{"formula": "Al1 Ba1 Sn1", "sg": "P-6m2", "xc": "DFT (r2SCAN)", "E_form [eV atom⁻¹]": -0.6}